Calculated properties

Within HISS, orthorhombic FeCoSi in Pnma is found to have a N(E) within ~0.4 eV of E_F of 0.240 states/eV per atom, a DOS spin polarization near E_F of -27.30 % and a highest spin magnetic moment among all atomic sites of 2.916 μ_B.
Within TASK, CrCo7 in P4/mmm (-1.5% biaxial strain in the (001) plane) is found to have a N(E) within ~0.2 eV of E_F of 0.965 states/eV per atom, a DOS spin polarization near E_F of -16.48 % and a highest spin magnetic moment among all atomic sites of 2.523 μ_B.
Within PET-OMat-S (machine-learned potential), orthorhombic CsRbCaH₄ in Cmcm is found to have a bulk modulus K of 17 GPa.
Within r2SCANh, orthorhombic AgNa₄Cl₅ in Immm (using the KNa₄Cl₅ cell parameters) is found to have a computed lowest direct band-gap energy E_dir of 4.290 eV.
rhombohedral NiGaF₆ in R-3 (ferromagnetic order) was studied in PBEsol, where its lattice parameter a equals 4.863 Å, its cell parameter along the c axis equals 13.09 Å, its calculated density equals 4.505 g/cm^3 and its nearest-neighbor distance averaged over all atoms equals 1.877 Å.
rhombohedral Mg₃HgZnS₅ in R3m was studied in LDA, where its effective mass of electrons equals 0.17 m0.
Within PBEsol, monoclinic Ca₂LaYAl₄Si₄ in C2/m is found to have a ΔE_f of -0.5 eV/atom.
orthorhombic HfScRu in Pmmm was studied in PET-OMat-S (machine-learned potential), where its ΔE_f equals -0.4 eV/atom.